Relaxed structures from a DFT study of atomic Cl adsorbed on Al/Co-terminated CoAl(110) precovered with 3.3 CH3CH(CH2)CH3 per nm²

They can include metastable forms and reference structures, such as a clean host or a free molecule. Learned potentials proposed many of the starting structures, and made any amorphous part.

A slab (Al32C12ClCo32H27), relaxed in rev-vdW-DF2 with the first 32 atoms held:
104
Lattice="9.8332 0 0 -3.2777 9.2708 0 0 0 25" pbc="T T F"
Al 0 0 6
Co 2.458 0 6
Al 4.917 0 6
Co 7.375 0 6
Co -0.819 2.318 6
Al 1.639 2.318 6
Co 4.097 2.318 6
Al 6.555 2.318 6
Al -1.639 4.635 6
Co 0.819 4.635 6
Al 3.278 4.635 6
Co 5.736 4.635 6
Co -2.458 6.953 6
Al 0 6.953 6
Co 2.458 6.953 6
Al 4.917 6.953 6
Co 0.819 1.159 8.007
Al 3.278 1.159 8.007
Co 5.736 1.159 8.007
Al 8.194 1.159 8.007
Al 0 3.477 8.007
Co 2.458 3.477 8.007
Al 4.917 3.477 8.007
Co 7.375 3.477 8.007
Co -0.819 5.794 8.007
Al 1.639 5.794 8.007
Co 4.097 5.794 8.007
Al 6.555 5.794 8.007
Al -1.639 8.112 8.007
Co 0.819 8.112 8.007
Al 3.278 8.112 8.007
Co 5.736 8.112 8.007
Co 2.465 0.006 10.002
Co 7.382 0.007 10.012
Al 1.647 2.317 10.031
Co 4.096 2.311 10.003
Al 6.573 2.309 10.049
Co 9.01 2.302 10.013
Al -1.631 4.626 10.004
Co 0.83 4.644 10
Al 3.288 4.634 10.002
Co 5.746 4.643 10.002
Al 0.009 6.941 10.04
Co 2.456 6.946 10
Al 4.925 6.947 10.049
Co 7.369 6.942 9.998
Al 1.647 9.267 9.996
Al 6.556 9.262 10.002
Co 0.838 1.028 11.991
Co 5.751 1.027 11.984
Al 0.124 3.393 11.992
Al 5.044 3.393 12
Co 2.577 3.536 12.013
Co 7.499 3.514 12.019
Co -0.823 5.663 12.011
Co 4.099 5.667 12.016
Al -1.519 8.015 11.994
Al 3.401 8.021 12.022
Co 0.947 8.134 11.973
Co 5.852 8.144 12.009
Al 3.212 1.215 12.059
Al 1.62 5.81 12.093
Al 6.538 5.809 12.095
Al 8.178 1.171 12.156
C 9.489 0.407 13.698
H 0.796 0.638 13.686
C 2.876 4.921 13.679
C 7.781 4.916 13.674
H 7.816 3.785 13.826
Cl 4.457 0.254 13.87
H 2.923 3.804 13.875
H -0.98 5.204 13.888
H 3.947 5.231 13.881
H 6.226 8.576 13.948
H 1.131 6.128 14.368
H 6.037 6.075 14.431
H 8.866 2.213 14.74
H 6.911 0.642 14.85
C 6.904 5.5 14.829
C 1.991 5.563 14.798
H 3.239 7.333 14.923
C 9.033 1.148 14.993
H 5.74 3.663 15.064
H 0.782 3.777 15.102
H -1.679 7.277 15.054
C 7.74 0.584 15.569
H 1.27 1.462 15.649
C 2.803 6.578 15.595
C 6.328 4.365 15.679
C 1.402 4.474 15.69
C -2.112 6.475 15.675
H 4.603 8.799 15.851
C 0.314 1.087 16.047
H 3.631 6.081 16.13
H 7.141 3.79 16.154
H 2.206 3.886 16.164
H -1.279 5.95 16.171
H 2.175 7.103 16.331
H 0.47 0.048 16.377
H 7.444 1.136 16.476
H 5.675 4.758 16.475
H 0.775 4.905 16.486
H 7.097 6.939 16.454
H 0.051 1.69 16.931

A slab (Al32C12ClCo32H27), relaxed in rev-vdW-DF2 with the first 32 atoms held:
104
Lattice="9.8332 0 0 -3.2777 9.2708 0 0 0 25" pbc="T T F"
Al 0 0 6
Co 2.458 0 6
Al 4.917 0 6
Co 7.375 0 6
Co -0.819 2.318 6
Al 1.639 2.318 6
Co 4.097 2.318 6
Al 6.555 2.318 6
Al -1.639 4.635 6
Co 0.819 4.635 6
Al 3.278 4.635 6
Co 5.736 4.635 6
Co -2.458 6.953 6
Al 0 6.953 6
Co 2.458 6.953 6
Al 4.917 6.953 6
Co 0.819 1.159 8.007
Al 3.278 1.159 8.007
Co 5.736 1.159 8.007
Al 8.194 1.159 8.007
Al 0 3.477 8.007
Co 2.458 3.477 8.007
Al 4.917 3.477 8.007
Co 7.375 3.477 8.007
Co -0.819 5.794 8.007
Al 1.639 5.794 8.007
Co 4.097 5.794 8.007
Al 6.555 5.794 8.007
Al -1.639 8.112 8.007
Co 0.819 8.112 8.007
Al 3.278 8.112 8.007
Co 5.736 8.112 8.007
Co 2.458 0.008 9.998
Al 4.922 -0.001 9.996
Co 7.38 0 10.016
Al 9.83 0.001 10.006
Al 1.641 2.319 10.044
Co 4.106 2.312 9.989
Al 6.561 2.316 10.046
Co 9.001 2.316 10.005
Co 0.822 4.634 9.995
Al 3.281 4.636 10
Co 5.732 4.639 10.02
Al 8.189 4.633 10.006
Al -0.003 6.95 10.036
Co 2.469 6.955 10.006
Al 4.921 6.951 10.043
Co 7.359 6.95 10.002
Co 0.769 1.045 12.03
Co 5.658 1.099 11.98
Al 3.18 1.254 12.04
Al 0.103 3.403 12.005
Al 4.976 3.4 12.036
Co 7.443 3.541 12.028
Co 2.552 3.634 12.034
Co -0.854 5.678 12.014
Co 4.014 5.741 12.024
Al 1.548 5.869 12.026
Al -1.557 8.04 12.003
Co 0.83 8.226 11.985
Co 5.808 8.169 12.02
Al 8.153 1.206 12.089
Al 6.518 5.834 12.083
Al 3.362 8.053 12.052
C 9.418 0.262 13.686
C 3.624 4.332 13.692
C 7.814 4.969 13.684
H 3.99 5.456 13.712
H 7.743 3.831 13.824
H 6.097 8.382 13.78
H -0.917 5.144 13.873
Cl 1.952 9.028 13.876
H 0.655 0.456 13.966
H 4.551 3.825 14.069
H 7.618 1.315 14.466
H 1.621 4.189 14.563
H 6.125 6.111 14.571
C 8.545 0.834 14.849
H -1.619 7.512 14.755
C 2.66 4.249 14.927
C 7.078 5.637 14.89
H -0.191 2.724 14.956
H 2.844 2.08 15.093
H 2.507 6.406 15.243
H 4.336 8.166 15.249
H 6.192 3.738 15.533
C -1.872 6.731 15.492
C -0.498 1.893 15.613
C 2.953 2.977 15.724
C 2.768 5.497 15.808
H -0.919 6.299 15.843
C 4.828 8.984 15.797
H 0.417 1.446 16.034
C 6.736 4.596 15.96
H 3.982 2.992 16.12
H 3.792 5.619 16.198
H -2.367 7.212 16.349
H 5.702 8.569 16.325
H 8.741 2.304 16.442
H 7.658 4.214 16.423
H 7.396 0.091 16.549
H 2.266 2.885 16.578
H 2.083 5.427 16.669
H 6.113 5.037 16.755

A slab (Al32C12ClCo32H27), relaxed in rev-vdW-DF2 with the first 32 atoms held:
104
Lattice="9.8332 0 0 -3.2777 9.2708 0 0 0 25" pbc="T T F"
Al 0 0 6
Co 2.458 0 6
Al 4.917 0 6
Co 7.375 0 6
Co -0.819 2.318 6
Al 1.639 2.318 6
Co 4.097 2.318 6
Al 6.555 2.318 6
Al -1.639 4.635 6
Co 0.819 4.635 6
Al 3.278 4.635 6
Co 5.736 4.635 6
Co -2.458 6.953 6
Al 0 6.953 6
Co 2.458 6.953 6
Al 4.917 6.953 6
Co 0.819 1.159 8.007
Al 3.278 1.159 8.007
Co 5.736 1.159 8.007
Al 8.194 1.159 8.007
Al 0 3.477 8.007
Co 2.458 3.477 8.007
Al 4.917 3.477 8.007
Co 7.375 3.477 8.007
Co -0.819 5.794 8.007
Al 1.639 5.794 8.007
Co 4.097 5.794 8.007
Al 6.555 5.794 8.007
Al -1.639 8.112 8.007
Co 0.819 8.112 8.007
Al 3.278 8.112 8.007
Co 5.736 8.112 8.007
Co 2.461 0.016 9.979
Al 4.919 0.013 9.999
Al 9.829 0.006 10.005
Co 4.089 2.327 10.021
Al 6.533 2.308 10.029
Co 9.011 2.312 9.984
Co 0.805 4.636 10.009
Al 3.28 4.637 10.012
Co 5.731 4.633 10.017
Al 8.187 4.634 10.002
Al 4.924 6.944 10.05
Al 0.011 6.965 10.025
Co 2.48 6.955 9.99
Co 7.366 6.953 10.011
Co 4.097 9.259 10.008
Al 1.621 2.324 10.06
Co 7.37 3.497 11.913
Co 5.607 1.117 12.038
Al 3.144 1.236 12.049
Al 8.091 1.215 12.031
Co 2.453 3.6 12.027
Co -0.807 5.719 11.98
Co 4.032 5.74 12.025
Al 1.571 5.885 11.999
Al -1.553 8.085 11.951
Co 5.775 8.206 12.022
Co 0.898 8.27 11.993
Co 0.693 1.013 12.078
Al 0.021 3.408 12.072
Al 4.938 3.443 12.135
Al 6.51 5.843 12.093
Al 3.332 8.052 12.054
C 3.697 4.306 13.696
H 6.045 8.26 13.701
C 2.034 8.874 13.704
C -0.021 0.068 13.779
H 2.58 4.047 13.783
H 5.487 0.729 13.862
H 3.69 5.428 13.892
Cl -1.707 6.05 14.049
H 3.003 8.456 14.078
H 0.082 7.991 14.217
H -2.369 9.042 14.306
H 8.006 1.163 14.394
H 6.44 3.957 14.577
C 0.971 8.372 14.748
H 4.435 2.571 14.758
H 0.111 2.703 14.751
C 8.94 0.764 14.857
H 1.851 6.379 14.861
C 4.313 3.646 14.969
H 3.22 0.986 15.122
C 5.683 4.195 15.341
C -0.166 1.943 15.499
H 5.656 5.291 15.457
C 1.531 7.189 15.536
H 4.729 8.156 15.491
C 3.76 0.204 15.681
H 2.343 3.409 15.902
C 5.243 9.025 15.934
H 0.762 1.596 15.983
C 3.345 3.791 16.149
H 2.4 7.49 16.145
H 4.596 0.679 16.221
H 0.764 6.774 16.207
H -0.794 2.425 16.265
H 6.025 3.76 16.294
H 3.243 4.85 16.435
H -0.217 9.059 16.425
H 6.132 8.648 16.467
H 7.846 0.213 16.675
H 3.714 3.238 17.028

A slab (Al32C12ClCo32H27), relaxed in rev-vdW-DF2 with the first 32 atoms held:
104
Lattice="9.8332 0 0 -3.2777 9.2708 0 0 0 25" pbc="T T F"
Al 0 0 6
Co 2.458 0 6
Al 4.917 0 6
Co 7.375 0 6
Co -0.819 2.318 6
Al 1.639 2.318 6
Co 4.097 2.318 6
Al 6.555 2.318 6
Al -1.639 4.635 6
Co 0.819 4.635 6
Al 3.278 4.635 6
Co 5.736 4.635 6
Co -2.458 6.953 6
Al 0 6.953 6
Co 2.458 6.953 6
Al 4.917 6.953 6
Co 0.819 1.159 8.007
Al 3.278 1.159 8.007
Co 5.736 1.159 8.007
Al 8.194 1.159 8.007
Al 0 3.477 8.007
Co 2.458 3.477 8.007
Al 4.917 3.477 8.007
Co 7.375 3.477 8.007
Co -0.819 5.794 8.007
Al 1.639 5.794 8.007
Co 4.097 5.794 8.007
Al 6.555 5.794 8.007
Al -1.639 8.112 8.007
Co 0.819 8.112 8.007
Al 3.278 8.112 8.007
Co 5.736 8.112 8.007
Co 2.451 0.004 10.003
Al 4.916 0.013 10.034
Co -0.819 2.324 10.025
Al 1.632 2.326 10.008
Co 4.093 2.328 9.991
Al 6.558 2.322 10.008
Co 0.813 4.631 10.033
Al 3.272 4.637 10.035
Co 5.742 4.638 10.009
Co -2.454 6.942 9.99
Al -0.001 6.951 9.995
Co 2.461 6.951 10.008
Al 4.917 6.952 9.998
Co 4.098 9.267 9.975
Al 6.551 9.259 10.038
Al -1.631 4.628 10.058
Al 3.384 1.123 12.022
Al 8.26 1.059 11.997
Co 0.892 1.208 12.005
Co 5.831 1.316 12.046
Co 2.422 3.407 12.02
Al 4.827 3.546 12.026
Al 1.721 5.753 12.049
Al 6.64 5.753 12.049
Co -0.792 5.904 11.99
Co 4.114 5.901 12.017
Co 5.6 7.963 12.04
Co 0.716 8.088 11.971
Al -1.772 8.164 12.044
Al 3.176 8.213 12.022
Co 7.291 3.401 12.052
Al -0.08 3.509 12.149
H 1.32 1.44 13.665
C 1.097 2.585 13.68
H 7.299 3.119 13.721
H 4.365 5.906 13.671
C 5.15 6.806 13.725
C 6.628 2.132 13.765
H 2.159 3.001 13.835
Cl 0.409 6.81 13.85
H 7.368 1.446 14.234
H 6.008 6.249 14.181
H 4.8 3.072 14.519
H 3.772 8.284 14.537
H 4.513 0.597 14.77
H 6.108 9.138 14.815
C 5.641 2.467 14.921
H -0.598 4.59 14.924
C 4.567 7.612 14.92
H -0.527 2.126 15.012
C 0.43 2.672 15.09
C 5.061 1.187 15.522
H 3.115 6.087 15.505
C 0.13 4.084 15.573
H 6.733 4.241 15.599
H 1.048 4.692 15.598
C 5.655 8.47 15.561
H 1.565 0.929 15.8
H 5.872 0.551 15.915
C 6.33 3.299 16.008
C 3.926 6.681 15.956
H 6.459 7.83 15.966
C 1.309 1.951 16.119
H 2.251 2.507 16.263
H 4.383 1.417 16.358
H 4.676 5.986 16.368
H 5.254 9.072 16.392
H 7.17 2.737 16.451
H -0.282 4.058 16.594
H 5.628 3.55 16.819
H 3.498 7.256 16.793
H 0.803 1.888 17.096
